Formula & Space group & Case & Theory & Result \\
\hline
orthorhombic ScIn$_{2}$S$_{4}$ & Imma, no. 74 & neutral interstitial copper ($\mathrm{Cu_{i}}$), cell size N$_{atoms}$ = 28 & hybrid DFT (HSE06) & electronic DOS in a window of about ±0.4 eV centered on the Fermi energy 0.217 states/eV per atom \\
tetragonal HfTi$_{3}$Pd$_{2}$ & P4mm, no. 99 & - & SevenNet-l3i5 (machine-learned potential) & lowest q = 0 optical phonon frequency ν$_{opt}$ (minus sign if imaginary) 68.14 cm⁻¹ \\
tetragonal Ca$_{4}$Ir & I4$_{1}$/amd, no. 141 & - & DFT (r2SCAN) & E$_{form}$ -0.3 eV per atom \\
tetragonal Ti$_{2}$TaSn & P4/mmm, no. 123 & (110) surface plane, 9.6 Å thick film & r²SCAN+rVV10 & electronic DOS in a window of about ±0.2 eV centered on the Fermi energy 1.048 states/eV per atom \\
hexagonal perovskite barium nickelate & - & (11$\bar{2}$0) surface plane, 5.6 Å thick film & hybrid DFT (HSE06) & IP 6.0 eV \\
tetragonal Ti$_{5}$IrGa$_{2}$ & I4/mmm, no. 139 & (100) surface plane, 11.3 Å thick film & MACE-MPA-0 (machine-learned potential) & specific surface energy 1.7 J/m² \\
trigonal W$_{5}$CrN$_{6}$ & P3m1, no. 156 & neutral missing tungsten atom ($\mathrm{V_{W}}$) (site 5 of 5), cell size N$_{atoms}$ = 48 & DFT (PBEsol) & electronic DOS in a window of about ±0.4 eV centered on the Fermi energy 0.604 states/eV per atom; spin polarization near E$_{F}$ 6.20 %; highest spin magnetic moment among all atomic sites 1.346 μ_B \\
tetragonal Ti$_{2}$IrNiCu$_{2}$Al$_{2}$ & P$\bar{4}$m2, no. 115 & - & hybrid DFT (HSE06) & electronic DOS in a window of about ±0.4 eV centered on the Fermi energy 0.433 states/eV per atom \\